Simulation summary

compound & space group & case & measured & functional & remark & result \\
\hline
MnCr2GeS6 & R3 & - & - & HSE12 & - & calculated HOMO-LUMO gap 1.464 eV; largest atomic spin magnetic moment 4.489 μ_B \\
Al3NP2 & P3m1, No. 156 & neutral vacant N site (Va_N) (4-fold site), 36 atoms per supercell & - & MS0 & - & calculated width of the largest electronic gap close to E_F 0.517 eV; calculated HOMO-LUMO gap 0.000 eV \\
Mg3Co4Si4 & I-43m, No. 217 & Cd atom occupying a Mg lattice site (Cd_Mg), 1 of 12 replaced & - & DFT-r2SCAN & - & substitution energy E_sub 0.9 eV \\
Mg2Cd2Se3Te & C2, No. 5 & - & - & MACE-MPA-0 (machine-learned potential) & - & isotropic shear modulus μ (Hill approximation) 14.64 GPa; VRH-averaged elastic modulus E 39.10 GPa; polycrystalline Poisson's ratio ν (Hill average) 0.336 \\
orthorhombic SnSe & Pnma, No. 62 & freestanding sheet, 1-layer slab & - & rev-vdW-DF2 & - & direction-averaged hole mass m_h (harmonic mean) 0.125 m₀ \\
W2S3Te & - & vanadium atom occupying a W lattice site (next to 5 S and 1 Te) in a sheet, 1 of 12 replaced & - & MACE-MPA-0 (machine-learned potential) & - & substitution energy E_sub -0.5 eV \\
Ge5Si3 & Amm2, No. 38 & neutral native Si interstitial (Si_i), 48 atoms per supercell & - & GW (G₀W₀@r2SCAN) & - & calculated width of the largest electronic gap close to E_F 0.542 eV; calculated HOMO-LUMO gap 0.542 eV \\
MnFe2Ni & P3m1 & (11-20) surface, 3.7 Å film & - & DFT-r2SCAN & - & net magnetization 2.7 μB/atom \\
MnPd7 & Fm-3m, No. 225 & - & - & PBEsol+DMFT & not the ground state & maximum dynamically screened moment of a d shell in the paramagnetic state 4.161 μ_B; maximum instantaneous local moment of a d shell 4.231 μ_B \\
Rb2CuTaSe4 & P-1, No. 2 & Zn atom occupying a Cu lattice site (Zn_Cu), 1 of 4 replaced & - & DFT-PBEsol & doubtful: it relaxed to a cell whose proportions differ from the given one's by over 8% & calculated width of the largest electronic gap close to E_F 1.813 eV; calculated HOMO-LUMO gap 0.000 eV \\
AlB2-type ScB2 & P6/mmm & (10-11) surface, 8.5 Å film & ScB2 (P6/mmm): work function = 2.9 eV (298 K) & DFT-r2SCAN & - & E_vac − E_F 3.8 eV \\
Ga4BAs4Sb & R3m, No. 160 & neutral vacant B site (Va_B), 40-atom supercell, referenced to the pure elements & - & DFT-HSE06 & doubtful: it includes the strain energy of another functional's geometry & defect formation energy 0.4 eV \\